DFT results

hydroxylated m-ZrO2(-111) slab with 4.5 bridge-bonded OH per nm² of surface, surface Zr atom (bonded to 6 O, and to Cl of the adsorbate; 1.2 Å below the adsorbate-free surface's top heavy atom) beside intact adsorbed TaCl5, 0.75 nm⁻² coverage
functional: r²SCAN ΔSCF on r²SCAN+rVV10 geometries
remark: its lab check passed, but had no case like this; a bond of the surface opens; less sure for a transition metal in a compound
core-level Zr 3d5/2 binding-energy shift (relative to the substrate's own line): 0.50 eV
initial-state part of the Zr 3d5/2 shift (relative to the substrate's own line): 0.49 eV
final-state (screening) part of the Zr 3d5/2 shift (relative to the substrate's own line): 0.01 eV